CHGNet 0.3.0+D3(BJ) (machine-learned potential) predicts that 1T-HfSe2 (space group P-3m1) has an average volume per atom of 24 Å3/atom.